barium titanium tin oxide Ba2TiSnO6 (P4/mmm, No. 123)
functional: DFT (PBEsol)
unit-cell parameter a: 4.067 Å
unit-cell parameter c: 8.098 Å
calculated density: 6.659 g cm⁻³
average nearest-neighbor distance: 2.166 Å
minimum first-shell distance around Sn: 2.034 Å
longest Sn–X distance (X = first-shell neighbor): 2.102 Å

LiAuRe2O8 (I-4)
functional: SevenNet-l3i5 (machine-learned potential)
V/N: 14 Å³ per atom